CSi$_{3}$ in P$\bar{4}$m2, No. 115, +1.2% equibiaxial strain in (001) by GFN1-xTB (tight binding) => theoretical band gap 0.00 eV
S$_{3}$TeW$_{2}$ in P3m1, No. 156, +1% strain along the [1$\bar{1}$00] axis, no transverse cell relaxation by PBE0@PBE => theoretical band gap 1.61 eV
HfO2 in P42/nmc, -0.75% biaxial strain in the (001) plane by HSE06@PBE => theoretical band gap 6.49 eV [measured: unstrained HfO2 (phase not stated): band gap 5.6 eV]
I$_{2}$KNa in R$\bar{3}$m, No. 166, -3% equibiaxial strain in (0001) by r2SCAN0 => theoretical band gap 5.90 eV
AlAs$_{6}$Ga$_{5}$ in P3m1, No. 156, +0.8% strain applied along the [1$\bar{1}$00] axis by HSE06@PBE => theoretical band gap 0.90 eV
NiPdSi$_{2}$ in P2$_{1}$/m, No. 11, constrained to the NiPdGe$_{2}$ lattice by DFT (PBE) => theoretical band gap 0.00 eV
Ga$_{4}$S$_{2}$SeTe in P3m1, No. 156 by PBE0 => theoretical band gap 1.53 eV
GeSi$_{2}$ in C2/m, No. 12, +3% strain applied along the [100] axis by GW (G0W0@PBE) => theoretical band gap 0.74 eV
cubic GaP by GW (G0W0@PBE) => theoretical band gap 2.20 eV [measured: band gap 2.26 eV (approximate)]
wurtzite GaN in P63mc, at 10 GPa by GW (G0W0@PBE) => theoretical band gap 3.27 eV [measured: GaN (wurtzite, P63mc) at ambient pressure: band gap 3.42 eV]
AlN$_{8}$ScY$_{6}$ in C2/m, No. 12 by RPBE => theoretical band gap 0.22 eV
Ga$_{2}$SSe in P$\bar{6}$m2, No. 187, -0.8% strain applied along the [1$\bar{1}$00] axis by HSE06@PBE => theoretical band gap 1.84 eV